GaNaO2 in Pbca, interstitial iron atom (Fe(i)) by r2SCAN -> binding energy (BE) of one additional Fe atom -4.22 eV, volume occupied by a single inserted Fe atom 17.0 Å³, difference in total cell magnetic moment (with minus without one interstitial Fe atom) 3.59 μB
GaTi4N3 in P63/mmc, interstitial Fe by r2SCAN (remark: with the framework broken) -> binding energy (BE) of one additional Fe atom -2.14 eV
Pt5Co24 in I-43m, interstitial iron atom (Fe(i)) by r2SCAN (remark: with one Co atom pushed out of its site, with the framework broken) -> binding energy (BE) of one additional Fe atom -2.23 eV
Ga41Mo8 in R-3, interstitial iron atom (Fe(i)) by revTPSS -> binding energy (BE) of one additional Fe atom 0.28 eV, volume occupied by a single inserted Fe atom 5.5 Å³, difference in total cell magnetic moment (with minus without one interstitial Fe atom) 0.00 μB
wadsleyite (Mg2SiO4), interstitial iron atom (Fe(i)) by r2SCAN -> binding energy (BE) of one additional Fe atom -7.51 eV, volume occupied by a single inserted Fe atom 15.1 Å³, difference in total cell magnetic moment (with minus without one interstitial Fe atom) 2 μB
Lu2Ge2O7 in C2/m, interstitial Fe by r2SCAN (remark: with the framework broken) -> binding energy (BE) of one additional Fe atom -3.17 eV
Ba2NiUO6 in Fm-3m, interstitial Fe by r2SCAN+U -> binding energy (BE) of one additional Fe atom -2.55 eV, volume occupied by a single inserted Fe atom 24.3 Å³, difference in total cell magnetic moment (with minus without one interstitial Fe atom) -2 μB
Al3V12C8 in P63/mcm, interstitial iron atom (Fe(i)) by PBEsol -> binding energy (BE) of one additional Fe atom -3.08 eV, volume occupied by a single inserted Fe atom 11.2 Å³, difference in total cell magnetic moment (with minus without one interstitial Fe atom) 1.27 μB
Zr2Hf5N2 in C2/m, interstitial iron atom (Fe(i)) by PBEsol -> binding energy (BE) of one additional Fe atom -0.80 eV, volume occupied by a single inserted Fe atom 15.2 Å³, difference in total cell magnetic moment (with minus without one interstitial Fe atom) 0.00 μB